According to LDA, AuClCs₂ (space group #225) has a computed E_g of 3.06 eV.
At the CHGNet 0.3.0 (machine-learned potential) level, BaNi₂P₂ (space group #139) shows a lowest q = 0 optical phonon frequency ν_opt (minus sign if imaginary) of 70.01 cm-1.